* amorphous indium-zinc oxide (1:2 In:Zn), O atom (neighbours Zn at 2.02 Å (which has 5 O), Zn at 2.06 Å (4 O), In at 2.38 Å (6 O), In at 2.41 Å (6 O), In at 2.42 Å (6 O)), defect-free, melt-quenched sample 4, broadened by 1 eV, energy scale aligned to the experimental peak of ZnO: LAK with a full core hole on r2SCAN geometries (remark: not checked against measurements; a learned potential made the glass) peak cross-section of the O K-edge absorption (1st of 2 peaks) 1.18 Mb, peak cross-section of the O K-edge absorption (2nd of 2 peaks) 0.72 Mb
* NiAl [Pm3̄m], iridium diffusion by exchange with a vacancy, initial configuration Ir on Al site plus V(Al), ground-state pair has Ir shifted to the Ni site: optB86b-vdW on r2SCAN geometries (remark: not checked against measurements; a lower, disordered structure isn't counted) solute-vacancy binding energy (positive if they attract) 0.36 eV
* Fd-3m diamond containing 1.4×10²¹ cm⁻³ of substitutional B (0.781% of all C sites), neutral dopants arranged periodically, fixed undoped r2SCAN cell, without spin-orbit interaction: r2SCAN (remark: not checked against measurements) number of free holes per dopant 1
* α-cristobalite SiO2(101) with 2.4 OSiMe3 and 2.4 OH per nm², C atom (in a molecule with no bond to the surface; bonded to 2 H and 2 C) of intact adsorbed Si(nPr)(OMe)3, coverage 0.61 per nm²: r2SCAN on r2SCAN+rVV10 geometries (remark: one of several forms of this termination) Bader charge of C (ground state) 0.06 e, Bader charge of C (with the core hole, counting its charge) -1.07 e, adsorbate's gain of Bader electrons with the core hole (which overstates the charge transfer) 0.05